HSEsol run on B₃SbAs₂ (010) (space group Imm2), 20.9 Å thick finished: IP = 5.18 eV
PBE+D3(BJ) run on In₃Se₂S (space group Cm), nanosheet, 1 monolayer finished: IP = 6.10 eV
PET-OMAD-S (machine-learned potential) run on ZrTa3C4 (space group Pm-3m) finished: isotropic shear modulus μ (Hill approximation) = 157.5 GPa, E_VRH = 398.5 GPa, enthalpy of mixing ΔH_mix from the Fm3̄m end members ZrC and TaC = -23.05 meV atom⁻¹, VRH Poisson's ratio = 0.265, polycrystalline longitudinal sound velocity = 6.271 km s⁻¹, transverse acoustic velocity vT in polycrystalline form = 3.544 km s⁻¹
MACE-MPA-0 (machine-learned potential) run on Co₄Pd (space group Immm) (remark: without LO-TO splitting) finished: highest Γ-point phonon frequency = 229 cm-1
HSE06@PBE run on AlGa3TeSeS2, sheet finished: calculated E_gap = 1.87 eV
DFT-HSE06 run on ScAl2N3 (space group P-3m1) finished: calculated E_gap = 3.25 eV
PET-OMat-S (machine-learned potential) run on monoclinic HfO2 (space group P21/c), Zr substituting for Hf, 1 in 8 finished: substitutional energy = 0.33 eV
DFT-PBEsol run on HfTa (112̄0) (space group R3̄m), 9.1 Å thick finished: surface energy = 2.06 J/m^2
PET-OMat-S+D3(BJ) (machine-learned potential) run on Sn₃Si₂C₄Ge (space group P1) finished: heat of formation = 0.43 eV/atom
DFT-PBE run on In3P2As (space group P3m1), (11-20) surface, 4.2 Å film (remark: doubtful: it includes the strain energy of another functional's geometry) finished: surface energy = 0.42 J/m^2
rev-vdW-DF2 run on Sn3V2O8 (space group C2) finished: mean interlayer spacing ⟨d⟩ = 6.699 Å
DFT-r2SCAN run on Si2SeS3 (space group C2) (remark: doubtful: it includes the strain energy of another functional's geometry) finished: heat of formation = -0.68 eV/atom
DFT-PBEsol run on GaAlPSb (space group R3m) finished: density of states N(E) averaged over approximately EF ± 0.4 eV = 0.053 states/eV per atom
LAK run on Sr3P4 (space group Fdd2), (010) surface, 12.9 Å film finished: E_vac − E_CBM = 2.16 eV
DFT-PBEsol run on Fe₃CoNi₃ (space group Imm2) finished: calculated E_gap = 0.00 eV
PET-OMAD-S (machine-learned potential) run on SnSiC₂ (112̄0) (space group P3m1), 6.7 Å thick finished: surface energy = 1.75 J/m^2
DFT-PBEsol run on In₂AlP₂As (space group P3m1), neutral P on the In site (next to 3 As and 1 P), 24-atom supercell, elemental reference states (remark: doubtful: it includes the strain energy of another functional's geometry) finished: E_form = 1.86 eV
DFT (LDA) run on antimony sulfide, nanosheet finished: a-axis length = 3.788 Å, unit cell dimension b = 10.63 Å, mean nearest-neighbour (NN) spacing = 2.505 Å, thickness between the outermost atoms = 4.936 Å, average distance d_avg from S to the 3 nearest atoms = 2.668 Å
PBE+D3(BJ) run on SnSiGe2S4Se4 (space group Pm) finished: average distance d_avg from Sn to the 6 nearest atoms = 2.604 Å, average distance d_avg from Si to the 6 nearest atoms = 2.425 Å
rev-vdW-DF2 run on ScSnSbTe₄ (space group R3m), nanosheet, 1 monolayer (remark: doubtful) finished: E_vac − E_CBM = 4.00 eV
PET-MAD-S 1.6+D3(BJ) (machine-learned potential) run on In2SeS (space group R3m) (remark: without LO-TO splitting) finished: highest Γ-point phonon frequency = 279 cm-1
DFT-PBEsol run on Sc₂TaNbO₈ (space group P2) (remark: doubtful) finished: hole effective mass mh* harmonically averaged over directions = 2.671 m_0
DFT-PBEsol run on Hf₂ZrTiN₄ (space group Pmmm), C-on-N substitution (next to 4 Hf and 2 Ti), with 12.5% carbon finished: density of states N(E) averaged over approximately EF ± 0.4 eV = 0.314 states/eV per atom
DFT-PBEsol run on Ir₂RhAl₃ (space group P3̄m1) (remark: doubtful: it includes the strain energy of another functional's geometry) finished: heat of formation = -0.96 eV/atom